CuNbCO₅ in No. 2 by r²SCAN+rVV10 => energy of formation -1.85 eV/atom
Mn2CuAl in Fm-3m by r²SCAN => energy of formation -0.14 eV/atom